Simulation summary

TiNbGe2As2 (P4mm) was studied in r2SCAN, where its calculated band gap equals 0.00 eV.